DFT results

InAl2NAs2 (P3m1)
functional: PET-OMat-S (machine-learned potential)
arithmetic mean of the Voigt and Reuss shear moduli: 38.88 GPa
polycrystalline Young's modulus (Hill): 99.50 GPa
elastic stiffness c11: 135.1 GPa
elastic stiffness c12: 46.80 GPa
elastic stiffness c13: 38.51 GPa
elastic stiffness c33: 159.7 GPa

CsPS3 (Immm)
functional: DFT (PBEsol)
arithmetic mean of the Voigt and Reuss shear moduli: 4.89 GPa
polycrystalline Young's modulus (Hill): 12.47 GPa
Poisson's ratio (Voigt–Reuss–Hill average): 0.274
polycrystalline P-wave velocity: 2.320 km s⁻¹
transverse elastic wave velocity in the polycrystal: 1.295 km s⁻¹
Debye temperature from elastic wave velocities: 138.8 K

Ga13C2 (R-3m)
functional: PET-OMat-S (machine-learned potential)
arithmetic mean of the Voigt and Reuss shear moduli: 34.16 GPa
polycrystalline Young's modulus (Hill): 85.74 GPa
elastic stiffness c11: 98.90 GPa
elastic stiffness c12: 36.47 GPa
elastic stiffness c13: 29.90 GPa
elastic stiffness c33: 137.9 GPa

LaIr2SnSb (P4/nmm)
functional: MACE-MPA-0 (machine-learned potential)
arithmetic mean of the Voigt and Reuss shear moduli: 27.08 GPa
polycrystalline Young's modulus (Hill): 75.57 GPa
elastic stiffness c11: 154.8 GPa
elastic stiffness c12: 75.03 GPa
elastic stiffness c13: 120.0 GPa
elastic stiffness c33: 191.5 GPa

TaNb5Se24I2 (Cccm)
functional: PET-OMat-S (machine-learned potential)
arithmetic mean of the Voigt and Reuss shear moduli: 7.07 GPa
polycrystalline Young's modulus (Hill): 18.10 GPa
largest normal-mode wavenumber at the simulation cell's Brillouin-zone center: 311.2 cm-1
Poisson's ratio (Voigt–Reuss–Hill average): 0.279
polycrystalline P-wave velocity: 2.166 km s⁻¹
transverse elastic wave velocity in the polycrystal: 1.199 km s⁻¹

Ti4TaCo5 (P4/mmm)
functional: PET-OMat-S (machine-learned potential)
arithmetic mean of the Voigt and Reuss shear moduli: 53.42 GPa
polycrystalline Young's modulus (Hill): 144.1 GPa
elastic stiffness c11: 206.6 GPa
elastic stiffness c12: 109.7 GPa
elastic stiffness c13: 145.5 GPa
elastic stiffness c33: 235.8 GPa

Ba6Sr8Ca (R-3)
functional: PET-OMAD-S (machine-learned potential)
arithmetic mean of the Voigt and Reuss shear moduli: 4.60 GPa
polycrystalline Young's modulus (Hill): 11.93 GPa
elastic stiffness c11: 18.28 GPa
elastic stiffness c12: 5.28 GPa
elastic stiffness c13: 5.63 GPa
elastic stiffness c33: 18.68 GPa

NiCu5Al4 (P3m1)
functional: PET-OMat-S (machine-learned potential)
arithmetic mean of the Voigt and Reuss shear moduli: 30.11 GPa
polycrystalline Young's modulus (Hill): 82.86 GPa
elastic stiffness c11: 176.9 GPa
elastic stiffness c12: 98.09 GPa
elastic stiffness c13: 71.93 GPa
elastic stiffness c33: 167.0 GPa

Hf2Ni3 (Cmce)
functional: PET-OMat-S (machine-learned potential)
arithmetic mean of the Voigt and Reuss shear moduli: 45.36 GPa
polycrystalline Young's modulus (Hill): 124.4 GPa
largest normal-mode wavenumber at the simulation cell's Brillouin-zone center: 356.2 cm-1
Poisson's ratio (Voigt–Reuss–Hill average): 0.372
polycrystalline P-wave velocity: 4.343 km s⁻¹
transverse elastic wave velocity in the polycrystal: 1.962 km s⁻¹

Pt5Ge (C2/m)
functional: PET-MAD-S 1.6 (machine-learned potential)
arithmetic mean of the Voigt and Reuss shear moduli: 48.01 GPa
polycrystalline Young's modulus (Hill): 133.7 GPa
Poisson's ratio (Voigt–Reuss–Hill average): 0.392
polycrystalline P-wave velocity: 3.792 km s⁻¹
transverse elastic wave velocity in the polycrystal: 1.597 km s⁻¹
Debye temperature from elastic wave velocities: 216.1 K

VTa3NbC5 (R3m)
functional: PET-OMat-S (machine-learned potential)
arithmetic mean of the Voigt and Reuss shear moduli: 180.1 GPa
polycrystalline Young's modulus (Hill): 450.7 GPa
elastic stiffness c11: 528.1 GPa
elastic stiffness c12: 176.1 GPa
elastic stiffness c13: 201.7 GPa
elastic stiffness c33: 503.0 GPa

CoNiPt2 (P-1)
functional: EAM (force field)
arithmetic mean of the Voigt and Reuss shear moduli: 57.91 GPa
polycrystalline Young's modulus (Hill): 159.8 GPa
largest normal-mode wavenumber at the simulation cell's Brillouin-zone center: 255.0 cm-1
energy relative to the composition-weighted average of NiPt and CoPt in their C2/m forms: 0.983 meV per atom
Poisson's ratio (Voigt–Reuss–Hill average): 0.380
polycrystalline P-wave velocity: 4.255 km s⁻¹